Ir2 Sc1 Ta1 (No. 6) | HSE | DOS within ~0.2 eV of EF: 0.354 states/eV per atom | average Fermi velocity: 5.341 10⁵ m/s
As1 Nb3 (No. 223) | WC (remark: doubtful) | DOS within ~0.2 eV of EF: 0.559 states/eV per atom
Al1 W1 (No. 123) | SCAN | DOS within ~0.2 eV of EF: 0.474 states/eV per atom | average Fermi velocity: 8.467 10⁵ m/s
Ag1 Au1 In2 (No. 38), on the lattice of AgZnIn2 | mBEEF | DOS within ~0.2 eV of EF: 0.330 states/eV per atom